Computed values

| Crystal | Symmetry | System | Method | Result | measured |
|---|---|---|---|---|---|
| calcium copper oxide CaCu₅O₆ | P4₂/mmc | - | r2SCAN+U | maximum local magnetic moment 0.64 μ_B; energy of the lowest non-ferromagnetic order relative to the ferromagnetic state -25 meV per magnetic atom | - |
| tantalum rhenium carbide Ta₄Re₃C₄ | I4/mmm | - | PBEsol | bulk modulus B0 349 GPa | - |
| Sc₅Nb₃Fe₆Be₉Al | R3m | - | PBEsol | elastic shear modulus 66 GPa; Young's modulus 171 GPa | - |
| intermetallic LaAg₅In₂ | P2₁/m | - | r2SCAN | density 8.89 g/cm^3; E_hull (compound itself excluded from the hull) 18 meV atom⁻¹; crystal binding energy relative to isolated atoms 3.13 eV/atom; DOS(EF) 0.42 per eV per atom | - |
| ruthenium iridium oxide RuIrO₅ | P2₁/c | - | r2SCAN+rVV10 | volume per atom 10 A^3/atom | - |
| HfO(CO₃) | P1̄ | - | r2SCAN+rVV10 | density 6.07 g/cm^3; E_hull (compound itself excluded from the hull) 60 meV atom⁻¹; crystal binding energy relative to isolated atoms 6.86 eV/atom | - |
| B1 ZnO | - | - | r2SCAN | E_form -1.5 eV/atom | ZnO (P63mc): formation enthalpy = -348.28 kJ/mol (298.15 K) |
| Si₃O₄N₂H₂ | I4̄2d | - | r2SCAN+rVV10 | E_form -2.0 eV/atom | - |
| YFeOs | Imma | double counting: fixed, kelvin: 600 | r2SCAN+DMFT at 600 K with a fixed double counting | magnetic-ion contribution to the states at the poorer edge of the DMFT gap (0 if there is no gap or a wide band sets it) 0.00 % | - |
| AlMo4N5 | R-3m | - | r2SCAN | volume per atom 10 A^3/atom | - |
| zirconium molybdenum nitride ZrMoN₂ | Pnma | (012) facet | r2SCAN | work function 3.8 eV | - |
| LaAlZrO5 | Pnma | - | the learned potential PET-MAD, at its own relaxed structure and not DFT's | MLIP-relaxed volume 12.91 A^3/atom; MLFF-predicted E_form after MLFF relaxation -3.550 eV/atom; energy relative to competing phases from a machine-learning potential at its own optimized geometries 125 meV atom⁻¹ | - |